Calculated properties

[RPBE//rev-vdW-DF2] Al(EtCp)(CH3)2 adsorbed on Al-terminated NiAl(100) (remark: the same calculation in rev-vdW-DF2 missed its lab check on binding energies; an adsorbate's ring lies on the surface, and has nearly left its metal): harmonic Gibbs free energy of adsorption at 10 Pa and 200 °C = 0.53 eV, harmonic Gibbs free energy of adsorption at 10 Pa and 300 °C = 0.87 eV, harmonic Gibbs free energy of adsorption at 10 Pa and 400 °C = 1.21 eV
[optB88-vdW//rev-vdW-DF2] CH3N(CH3)CH2CHCH2 adsorbed on Ni/Si-terminated NiSi(010) (axes b < a < c) (remark: the same calculation in rev-vdW-DF2 missed its lab check on binding energies): harmonic Gibbs free energy of adsorption at 10 Pa and 200 °C = -1.24 eV, harmonic Gibbs free energy of adsorption at 10 Pa and 300 °C = -0.92 eV, harmonic Gibbs free energy of adsorption at 10 Pa and 400 °C = -0.59 eV
[rev-vdW-DF2] Al(CH3CH(CH2)CH3)Cl2 adsorbed on Al/Cu-terminated η2-CuAl(001) (axes b < c < a) (remark: this method missed its lab check on binding energies): harmonic Gibbs free energy of adsorption at 10 Pa and 200 °C = -0.82 eV, harmonic Gibbs free energy of adsorption at 10 Pa and 300 °C = -0.54 eV, harmonic Gibbs free energy of adsorption at 10 Pa and 400 °C = -0.26 eV
[optB88-vdW//rev-vdW-DF2] cyclo[CH2CH2CH2CHCH] adsorbed on Mo/N-terminated β-Mo2N(001) (remark: the same calculation in rev-vdW-DF2 missed its lab check on binding energies): harmonic Gibbs free energy of adsorption at 10 Pa and 200 °C = -0.31 eV, harmonic Gibbs free energy of adsorption at 10 Pa and 300 °C = -0.02 eV, harmonic Gibbs free energy of adsorption at 10 Pa and 400 °C = 0.27 eV
[RPBE//rev-vdW-DF2] W(110) with adsorbed Zn(C2H5)2 (remark: the same calculation in rev-vdW-DF2 missed its lab check on binding energies; some starts fell apart, so it may be short-lived): harmonic Gibbs free energy of adsorption at 10 Pa and 200 °C = 0.71 eV, harmonic Gibbs free energy of adsorption at 10 Pa and 300 °C = 0.98 eV, harmonic Gibbs free energy of adsorption at 10 Pa and 400 °C = 1.24 eV
[rev-vdW-DF2] Al(N(CH3)2)2I adsorbed on Al/Cu-terminated θ-CuAl2(101) (remark: this method missed its lab check on binding energies): harmonic Gibbs free energy of adsorption at 10 Pa and 200 °C = -0.89 eV, harmonic Gibbs free energy of adsorption at 10 Pa and 300 °C = -0.57 eV, harmonic Gibbs free energy of adsorption at 10 Pa and 400 °C = -0.25 eV
[RPBE//rev-vdW-DF2] Al(EtCp)I2 adsorbed on Al-terminated Ni2Al3(10-11) (remark: the same calculation in rev-vdW-DF2 missed its lab check on binding energies; an adsorbate's ring lies on the surface, and has nearly left its metal; some starts fell apart, so it may be short-lived): harmonic Gibbs free energy of adsorption at 10 Pa and 200 °C = 0.16 eV, harmonic Gibbs free energy of adsorption at 10 Pa and 300 °C = 0.45 eV, harmonic Gibbs free energy of adsorption at 10 Pa and 400 °C = 0.75 eV
[RPBE//rev-vdW-DF2] adsorbed RuO3 on Al/Ru-terminated RuAl(110) (remark: the same calculation in rev-vdW-DF2 missed its lab check on binding energies; some starts fell apart, so it may be short-lived): harmonic Gibbs free energy of adsorption at 10 Pa and 200 °C = -2.51 eV, harmonic Gibbs free energy of adsorption at 10 Pa and 300 °C = -2.23 eV, harmonic Gibbs free energy of adsorption at 10 Pa and 400 °C = -1.95 eV
[r2SCAN+rVV10//rev-vdW-DF2] AlHF2 adsorbed on Pt(111) (remark: the same calculation in rev-vdW-DF2 missed its lab check on binding energies): harmonic Gibbs free energy of adsorption at 10 Pa and 200 °C = -0.10 eV, harmonic Gibbs free energy of adsorption at 10 Pa and 300 °C = 0.13 eV, harmonic Gibbs free energy of adsorption at 10 Pa and 400 °C = 0.35 eV
[rev-vdW-DF2] adsorbed SiBr2 on the Mo–Si-terminated t-MoSi2(110) surface (t = tetragonal) (remark: this method missed its lab check on binding energies; some starts fell apart, so it may be short-lived): harmonic Gibbs free energy of adsorption at 10 Pa and 200 °C = -1.73 eV, harmonic Gibbs free energy of adsorption at 10 Pa and 300 °C = -1.46 eV, harmonic Gibbs free energy of adsorption at 10 Pa and 400 °C = -1.20 eV
[rev-vdW-DF2] Ir(100) with adsorbed NHNH (remark: this method missed its lab check on binding energies): harmonic Gibbs free energy of adsorption at 10 Pa and 200 °C = -1.87 eV, harmonic Gibbs free energy of adsorption at 10 Pa and 300 °C = -1.60 eV, harmonic Gibbs free energy of adsorption at 10 Pa and 400 °C = -1.32 eV
[rev-vdW-DF2] chlorine adatom on the (100) surface of rhodium (remark: this method missed its lab check on binding energies): harmonic Gibbs free energy of adsorption at 10 Pa and 200 °C = -2.84 eV, harmonic Gibbs free energy of adsorption at 10 Pa and 300 °C = -2.63 eV, harmonic Gibbs free energy of adsorption at 10 Pa and 400 °C = -2.43 eV